Computed values

We ran PBEsol on Ag2MgGeSe2Te2 (P1) and found that its calculated density is 5.319 g/cm3, its average nearest-neighbor distance ⟨dNN⟩ is 2.534 Å, its lattice constant a is 7.390 Å, its unit cell dimension b is 7.497 Å, its c lattice constant is 8.651 Å and its average Mg-site bond length (3 nearest neighbors) is 2.651 Å.

We ran r2SCAN on BaCoBi2 (Cmcm) (spins alternating (100) planes) (remark: doubtful: the run may have ended in a false, metastable or unconverged electronic or spin state) and found that its calculated density is 8.655 g/cm3 and its average nearest-neighbor distance ⟨dNN⟩ is 2.880 Å.

When Cu2Sn3ZnO6 (P4mm) is calculated with r2SCAN+rVV10, the calculated density is 6.205 g/cm3, the average nearest-neighbor distance ⟨dNN⟩ is 2.022 Å, the lattice constant a is 3.802 Å, the c lattice constant is 11.93 Å and the average Cu-site bond length (4 nearest neighbors) is 1.932 Å.

We ran r2SCAN+D3(BJ) on C6H2B2Cl2S4 (P-1) and found that its calculated density is 1.724 g/cm3, its average nearest-neighbor distance ⟨dNN⟩ is 1.492 Å, its lattice constant a is 5.145 Å, its unit cell dimension b is 7.169 Å, its c lattice constant is 8.381 Å and its average S-site bond length (2 nearest neighbors) is 1.771 Å.

We ran r2SCAN on NiPdSi2 (Pmc21) and found that its calculated density is 6.890 g/cm3, its average nearest-neighbor distance ⟨dNN⟩ is 2.328 Å, its lattice constant a is 3.376 Å, its unit cell dimension b is 5.887 Å, its c lattice constant is 5.366 Å and its average Ni-site bond length (10 nearest neighbors) is 2.525 Å.

We ran r2SCAN on Ti2Co7 (C2/m) (remark: doubtful) and found that its calculated density is 7.822 g/cm3, its average nearest-neighbor distance ⟨dNN⟩ is 2.343 Å, its lattice constant a is 4.444 Å, its unit cell dimension b is 8.276 Å, its c lattice constant is 6.274 Å and its angle between the a and c axes of the conventional cell is 110.7 °.

When K2TaBr6 (Fm-3m) (+2.4% axial strain in the [110] direction) is calculated with r2SCAN, the calculated density is 4.218 g/cm3, the average nearest-neighbor distance ⟨dNN⟩ is 2.811 Å, the shortest bond length from K to its first coordination sphere is 3.690 Å, the maximum distance from K to its first-shell neighbors is 3.795 Å and the mean lateral strain ε_lat is -0.683 %.

We ran PBEsol on KMnBiCl6 (P312) and found that its calculated density is 3.187 g/cm3, its average nearest-neighbor distance ⟨dNN⟩ is 2.601 Å, its lattice constant a is 6.789 Å, its c lattice constant is 6.732 Å and its average K-site bond length (6 nearest neighbors) is 3.145 Å.

When CaTa2O6 (P4/mmm) is calculated with HSE06, the calculated density is 6.866 g/cm3, the average nearest-neighbor distance ⟨dNN⟩ is 2.032 Å, the lattice constant a is 3.908 Å, the c lattice constant is 7.885 Å and the average Ca-site bond length (12 nearest neighbors) is 2.688 Å.

We ran PBEsol on HoKSe2 (R-3m) and found that its calculated density is 5.364 g/cm3, its average nearest-neighbor distance ⟨dNN⟩ is 2.952 Å, its lattice constant a is 4.149 Å and its average K-site bond length (6 nearest neighbors) is 3.265 Å.

We ran r2SCAN+rVV10 on VNi2Se6 (C2/m) and found that its calculated density is 5.923 g/cm3, its average nearest-neighbor distance ⟨dNN⟩ is 2.390 Å, its lattice constant a is 11.66 Å, its unit cell dimension b is 3.446 Å, its c lattice constant is 9.935 Å and its angle between the a and c axes of the conventional cell is 115.6 °.

When NpI3 (P63/m) is calculated with PBEsol (remark: not the ground state), the calculated density is 7.158 g/cm3, the average nearest-neighbor distance ⟨dNN⟩ is 3.206 Å, the lattice constant a is 8.548 Å, the c lattice constant is 4.530 Å and the average I-site bond length (11 nearest neighbors) is 3.650 Å. As measured, NpI3 (orthorhombic, Cmcm) has a density of 6.82 g/cm³.

We ran PBEsol on Zn6N (P-31m) and found that its calculated density is 7.053 g/cm3, its average nearest-neighbor distance ⟨dNN⟩ is 2.085 Å, its lattice constant a is 5.068 Å, its c lattice constant is 4.301 Å and its average Zn-site bond length (first coordination sphere) is 2.085 Å.

We ran rev-vdW-DF2 on MoReTe4 (P-6m2) and found that its calculated density is 8.586 g/cm3, its average nearest-neighbor distance ⟨dNN⟩ is 2.718 Å, its lattice constant a is 3.593 Å, its c lattice constant is 13.71 Å and its average Te-site bond length (3 nearest neighbors) is 2.718 Å.

We ran r2SCAN on In4GaP4Bi (R3m) and found that its calculated density is 5.331 g/cm3, its average nearest-neighbor distance ⟨dNN⟩ is 2.532 Å, its lattice constant a is 4.234 Å, its c lattice constant is 51.87 Å and its average P-site bond length (4 nearest neighbors) is 2.562 Å.

When NiRhTe (F-43m) is calculated with PBEsol, the calculated density is 9.263 g/cm3, the average nearest-neighbor distance ⟨dNN⟩ is 2.563 Å, the lattice constant a is 5.919 Å and the average Ni-site bond length (4 nearest neighbors) is 2.563 Å.

When CdHfF6 (R-3) is calculated with PBEsol, the calculated density is 4.518 g/cm3, the average nearest-neighbor distance ⟨dNN⟩ is 2.021 Å, the lattice constant a is 5.942 Å, the c lattice constant is 14.60 Å and the average Cd-site bond length (6 nearest neighbors) is 2.221 Å.

We ran r2SCAN on TiNb2Ga3 (Cmmm) and found that its calculated density is 7.657 g/cm3, its average nearest-neighbor distance ⟨dNN⟩ is 2.789 Å, its lattice constant a is 3.955 Å, its unit cell dimension b is 11.91 Å, its c lattice constant is 4.078 Å and its average Nb-site bond length (12 nearest neighbors) is 2.834 Å.

When La2Pd2O7 (Fd-3m) is calculated with HSE06, the calculated density is 7.019 g/cm3, the average nearest-neighbor distance ⟨dNN⟩ is 2.088 Å, the lattice constant a is 10.45 Å and the average Pd-site bond length (6 nearest neighbors) is 2.023 Å.

When CuZrF6 (R-3) is calculated with r2SCAN+D3(BJ), the calculated density is 4.163 g/cm3, the average nearest-neighbor distance ⟨dNN⟩ is 2.002 Å, the lattice constant a is 5.126 Å, the c lattice constant is 14.13 Å and the minimum nearest-neighbour distance for Cu is 2.000 Å.

When LiCu4In (F-43m) is calculated with r2SCAN, the calculated density is 7.483 g/cm3, the average nearest-neighbor distance ⟨dNN⟩ is 2.589 Å, the lattice constant a is 6.936 Å and the average Li-site bond length (16 nearest neighbors) is 2.907 Å.

We ran HSE06 on NaBe2Zn2P3 (R3m) (R3m site ordering, fraction of unlike pairs = 50%) and found that its calculated density is 3.280 g/cm3, its average nearest-neighbor distance ⟨dNN⟩ is 2.324 Å, its lattice constant a is 3.883 Å and its c lattice constant is 61.56 Å.

We ran r2SCAN on Y5Se7 (C2/m) and found that its calculated density is 5.303 g/cm3, its average nearest-neighbor distance ⟨dNN⟩ is 2.836 Å, its lattice constant a is 13.37 Å, its unit cell dimension b is 3.964 Å, its c lattice constant is 12.17 Å and its angle between the a and c axes of the conventional cell is 104.5 °.

We ran HSE06 on Pb2Nb2O7 (C2/m) and found that its calculated density is 5.934 g/cm3, its average nearest-neighbor distance ⟨dNN⟩ is 1.962 Å, its lattice constant a is 6.769 Å, its unit cell dimension b is 10.37 Å, its c lattice constant is 5.814 Å and its angle between the a and c axes of the conventional cell is 102.4 °.

When NbRu6Si5 (Cmmm) is calculated with r2SCAN, the calculated density is 8.940 g/cm3, the average nearest-neighbor distance ⟨dNN⟩ is 2.530 Å, the lattice constant a is 4.171 Å, the unit cell dimension b is 12.52 Å, the c lattice constant is 5.973 Å and the average Nb-site bond length (14 nearest neighbors) is 2.762 Å.

When Sc6Bi2SbS3 (C2/m) is calculated with r2SCAN, the calculated density is 5.768 g/cm3, the average nearest-neighbor distance ⟨dNN⟩ is 2.718 Å, the lattice constant a is 6.749 Å, the unit cell dimension b is 11.69 Å, the c lattice constant is 6.983 Å and the angle between the a and c axes of the conventional cell is 108.8 °.

When SiI3At (Pmn21) is calculated with HSE06+D3, the calculated density is 4.199 g/cm3, the average nearest-neighbor distance ⟨dNN⟩ is 2.454 Å, the lattice constant a is 9.209 Å, the unit cell dimension b is 7.374 Å, the c lattice constant is 7.207 Å and the average I-site bond length (first coordination sphere) is 2.437 Å.

When Cu3NbSe4 (I-42m) is calculated with r2SCAN, the calculated density is 5.709 g/cm3, the average nearest-neighbor distance ⟨dNN⟩ is 2.413 Å, the lattice constant a is 5.604 Å, the c lattice constant is 11.10 Å and the average Nb-site bond length (4 nearest neighbors) is 2.441 Å.

When Na3SeO4F (I4/mcm) is calculated with HSE06, the calculated density is 3.220 g/cm3, the average nearest-neighbor distance ⟨dNN⟩ is 1.993 Å, the lattice constant a is 6.583 Å, the c lattice constant is 10.99 Å and the average Na-site bond length (first coordination sphere) is 2.564 Å.

When SnS (Pmn21) is calculated with rev-vdW-DF2, the calculated density is 5.027 g/cm3, the average nearest-neighbor distance ⟨dNN⟩ is 2.765 Å, the lattice constant a is 4.119 Å, the unit cell dimension b is 5.868 Å, the c lattice constant is 4.121 Å and the minimum nearest-neighbour distance for Sn is 2.765 Å. Experiment gives SnS (herzenbergite, Pnma) a density of 5.197 g/cm³ (calculated from X-ray cell).

We ran r2SCAN on Zr4Ni4Si3Ge (Pm) and found that its calculated density is 6.969 g/cm3, its average nearest-neighbor distance ⟨dNN⟩ is 2.482 Å, its lattice constant a is 6.491 Å, its unit cell dimension b is 3.819 Å, its c lattice constant is 7.271 Å and its angle between the a and c axes of the conventional cell is 90.25 °.

When UPtSb (P63/mmc) is calculated with PBEsol (remark: doubtful: this method may have relaxed the cell to another structure than the given one), the calculated density is 15.49 g/cm3, the average nearest-neighbor distance ⟨dNN⟩ is 2.808 Å, the lattice constant a is 4.945 Å, the c lattice constant is 5.616 Å and the average Pt-site bond length (11 nearest neighbors) is 3.025 Å.